When a neutral Ni-on-Pd antisite (next to 2 Ag, 2 Ni and 8 Pd) in Pd6NiAg [P4/mmm] (32-atom cell, from the pure elements) is calculated with r²SCAN (remark: doubtful: it includes the strain energy of another functional's geometry), the defect formation enthalpy ΔH$_f$ is 0.1 eV.

When the (10$\bar{1}$0) surface plane of MAX-phase V$_2$GaC (thickness t = 5.0 Å) is calculated with HSE06 (remark: doubtful: it includes the strain energy of another functional's geometry), the γ$_{surf}$ is 2.9 J m⁻².

We ran optB88-vdW on the (100) surface of VWRu [P4/nmm] (4.5 Å film) and found that its WF is 3.8 eV.

When a neutral Vac$_{\mathrm{S}}$ center (site 1 of 7) in Pb$_3$Bi$_2$S$_6$ [No. 2] (44-atom host supercell) is calculated with r²SCAN, the average outward displacement of the defect's nearest neighbors is -0.106 Å and the largest displacement magnitude among host-lattice atoms is 0.160 Å.

We ran BEEF-vdW on a neutral Ta$_{\mathrm{Sn}}$ center in Ta$_2$V$_3$Sn [No. 194] (36-atom host supercell) and found that its electronic density of states near the Fermi level (within about 0.4 eV) is 1.022 states/eV per atom.

We ran HSE06 on a (10$\bar{1}$0) thin film of CsBr (~13 Å thick) and found that its EA is 0.7 eV.

We ran PET-OMAD-S (machine-learned potential) on Ge substituting for Sb (next to 6 Zr) in HfZrBiSb [P-3m1] (1 in 8) and found that its ΔE$_{sub}$ is -0.8 eV.

We ran r²SCAN on a Mo$_{\mathrm{Y}}$ center in M-YTaO$_4$ (1 of 8 replaced) and found that its ΔE$_{sub}$ is 7.3 eV.

When CuI$_3$ [No. 2] is calculated with PBEsol+DMFT, the maximum PM-phase persistent d-shell moment is 0.014 Bohr magnetons and the highest instantaneous on-site magnetic moment of the d electrons is 0.257 Bohr magnetons.

When NbVAu$_{10}$ [No. 12] is calculated with PBEsol+SOC (remark: not the ground state; doubtful: the run may have ended in a false, metastable or unconverged electronic or spin state), the net magnetic moment μ is 0.2 μB per atom.

When the (110) surface plane of MgSc$_2$Fe [No. 123] (thickness t = 8.8 Å) is calculated with r2SCAN+rVV10 (remark: doubtful: the cells may be in different spin or electronic states, so their differences needn't come from the stated change), the γ$_{surf}$ is 1.7 J m⁻².

When La substituting for Hf in Hf2TiSe4Te2 [C2/m] (1 in 6) is calculated with HSE06+D3(BJ), the electronic density of states near the Fermi level (within about 0.4 eV) is 0.172 states/eV per atom.